DFT results

We ran r2SCAN+rVV10 on SF6 on O-terminated TiN(111), with 1 ML O in the next-layer N sites and 1/3 of the O atoms capped by H (associative (non-dissociative) adsorption at 1.08 nm⁻²) (remark: not checked against measurements; an idealized termination; at best metastable, as a reacted form is lower in r2SCAN+rVV10) and found that its E_ads (negative for stable adsorption) is -0.30 eV.

When Mo (Im-3m, No. 229) (strained along the (110) plane normal, no lateral cell relaxation) is calculated with PBEsol (remark: past the first instability in r2SCAN), the true stress at 21% tensile strain is 44.9 GPa, the true stress at 24% tensile strain is 46.3 GPa, the true stress at 27% tensile strain is 46.8 GPa, the true stress at 30% tensile strain is 46.7 GPa, the true stress at 33% tensile strain is 46.2 GPa and the true stress at 36% tensile strain is 45.3 GPa.

When the gas-phase dissociation Mo(NtBu)H → Mo(NtBu) + H is calculated with CCSD(T)//ωB97X-D3(BJ) (remark: not checked against measurements; some of this molecule's thresholds have a large triples correction; a ground state's spin is unsure; spin-contaminated), the energy required to break the bond at T = 0 K is 2.90 eV.

We ran r2SCAN on a near-interface C dangling bond (top-layer C_Si, three C–C back bonds) in model 4 of polar-face 4H-SiC/SiO2 (0.9 Å into the 4H-SiC from interface 1, the Si face, (0001), of 4H-SiC against SiO2, total charge -1, reaction: C-H + H in a bond of the channel → bare C + H2) (remark: one path at one site in one model; the bonds that change differ from those named; only H's modes are counted; the same calculation in HSE06 missed its lab check) and found that its ZPE correction to E_a,fwd with ordinary hydrogen (protium) is -0.211 eV, its zero-point energy contribution to the forward reaction barrier for deuterium is -0.149 eV, its change in reverse barrier height due to zero-point energy, H case is -0.021 eV, its ZPE correction to the reverse activation energy (D) is -0.015 eV, its zero-point energy contribution to ΔE of reaction, with hydrogen is -0.189 eV and its ZPE correction to ΔE_rxn with D in place of H is -0.134 eV.

When the gas-phase reaction AlH2(iPr) → AlH2 + iPr is calculated with a collision-limit estimate on PBE0-D3(BJ) (remark: not checked against measurements), the common logarithm of an upper bound on the high-pressure-limit rate constant in s⁻¹ at 200 °C is -12.2, the common logarithm of an upper bound on the high-pressure-limit rate constant in s⁻¹ at 300 °C is -6.9 and the common logarithm of an upper bound on the high-pressure-limit rate constant in s⁻¹ at 400 °C is -3.2.

When interstitial Tc in Si-I (charge -1, spin 1, about Td symmetry, nucleus: Si with 4 Si at 2.36 Å, 6.08 Å from the atom with the most spin, mean of 24 alike) is calculated with DD-PBE0 on HSE06 geometries (remark: sensitive to the k-mesh), the spin-up minus spin-down electron count in the atom's Voronoi cell is 0.005 electrons.

We ran LAK on r2SCAN geometries on an In atom (bonded to 6 O at 2.10 to 2.30 Å) (the higher in coupling of 2 such) in non-crystalline In2O3 (defect-free quenched configuration #1) (remark: such values missed their lab check, which had only other elements; a learned potential made the glass) and found that its C_Q(¹¹⁵In) is 178 MHz.

We ran PBEsol on the Σ15 (5-12)[11-2] symmetric tilt grain boundary in diamond-cubic Ge (remark: not checked against measurements; may depend on the cell's size) and found that its grain boundary energy per unit area is 0.585 J m-2.

We ran r2SCAN with HSE06 band edges on Ce on Ga's site in wurtzite GaN (P63mc) (remark: less sure for a partly filled d or f shell; the host's gap may be too narrow; not checked against measurements) and found that its trap level E_t − E_v (1+/0) is 2.29 eV and its trap depth E_c − E_t (1+/0) is 0.92 eV.

We ran r2SCAN on C incorporated on the O sublattice in polar orthorhombic HfO2 (Pca21, No. 29) (site 4a, local environment Hf: 4, O: 3, mean bond length at the site 2.33 Å) and found that its number of unpaired electrons per defect of charge +6 is 0.0, its number of unpaired electrons per defect of charge +4 is 0.0, its number of unpaired electrons per defect of charge +3 is 1, its number of unpaired electrons per defect of charge +2 is 0.0, its number of unpaired electrons per defect of charge +1 is 1 and its number of unpaired electrons per defect of charge 0 is 0.0.

We ran r2SCAN ΔSCF on r2SCAN+rVV10 geometries on a surface O atom (bonded to H and Zr, and to Si of the adsorbate; donating an H bond to Cl; 0.5 Å above the adsorbate-free surface's top heavy atom) beside reacted SiMe3Cl (split into C3H9Si (on O) and Cl (on Zr)) on (-111)-oriented monoclinic ZrO2 after surface hydroxylation (4.5 × 10¹⁴ OH/cm² in bridging sites) (adsorbate coverage of 0.75 per nm²) (remark: its lab check passed, but had no case like this; other products may be lower) and found that its binding energy E_b of the oxygen 1s level with respect to the vacuum level of the surface without adsorbates (calibrated to one measured line) is 537.20 eV, its XPS chemical shift of O 1s from the substrate component is 2.54 eV, its initial-state component of the O 1s binding energy shift with respect to the substrate line is 1.36 eV and its core-hole screening contribution to the O 1s BE shift relative to the substrate signal is 1.18 eV.

We ran HSE06 on the polar Pca2₁ phase of ZrO2 with 6.25 cat.% Ge (fully relaxed, single Zr30Ge2O64 SQS) (remark: not checked against measurements) and found that its calculated band gap (counting any defect levels) is 5.53 eV.

We ran RPBE on rescaled r2SCAN geometries on interstitial B in NiSi (nickel silicide) (Pnma, No. 62) (B at the most stable site, with 4 Si and 6 Ni neighbors, relative to α-rhombohedral boron) (remark: not checked against measurements) and found that its solution energy without ZPE correction is 2.01 eV.

When gaseous GeCl2(thf) (name: dichloro(tetrahydrofuran)germanium) is calculated with ωB97X-D3(BJ), the Ge Hirshfeld charge is 0.26 e, the least positive Hirshfeld charge at a single Cl center is -0.26 e, the highest Hirshfeld charge on any Cl atom is -0.24 e and the Hirshfeld charge on the tetrahydrofuran ligand is 0.24 e.

We ran r2SCAN-D4//rev-vdW-DF2 on solid Ti(C5Me5)(C5H12NO)(Me)2 (C5H12NO has SMILES CN([O-])C(C)(C)C) (crystal of discrete molecules packed in P21/c, 4 f.u. in the primitive cell) (remark: the same calculation in rev-vdW-DF2 missed its lab check on differences between like compounds) and found that its static sublimation energy without vibrational contributions is 104.3 kJ/mol, its molar enthalpy of sublimation at T = 298 K, taken as the electronic sublimation energy minus 2RT is 99.3 kJ/mol and its D4 term of the sublimation energy excluding zero-point and thermal effects is 69.9 kJ/mol.

We ran CCSD(T)//ωB97X-D3(BJ) on the gas-phase dissociative electron attachment e⁻ + AlMe2 → AlMe + CH3⁻ (remark: not checked against measurements) and found that its thermodynamic energy threshold E_thr at 0 K is 1.76 eV.